Computed values

Calculations on O/Pd(111) after exposure to 300 L of O2 at 600 K with the mean of r2SCAN and BEEF-vdW yield an adsorption energy of the last O atoms added of -1.39 eV and an average E_ads of O of -1.40 eV.